1. (11-1)-oriented Fe12CN2 surface [C2/c]: r2SCAN work function 4.2 eV